Computed values

formula, system, functional, remark, ΔE of the conversion reaction [eV]
bare (-111) surface of monoclinic HfO2, "reaction Hf* + SiCl4(g) → [1 Si in Hf's place]* + HfCl4(g) at a top Hf atom (originally bonded to 6 O), surface unit cell of 1.31 nm²", r2SCAN+rVV10, not checked against measurements, 1.17